Simulation summary

The band of the antisymmetric O-C stretch of CH bonded to two O (mixed with the bend of CH bonded to two O; one mode per cell) at the reacting site after the step O-Ru(C5H5)* + HCOOH → O-Ru(O2CH)* + CpH (earlier: RuCp2 binds at O-H and loses Cp as CpH) on α-cristobalite SiO2(101) with 4.9 single silanols per nm² (1.6 nm² cell) was studied in rev-vdW-DF2 (remark: such values missed their lab check in r2SCAN+rVV10; the product may have lower forms), where its harmonic wavenumber equals 1483 cm-1.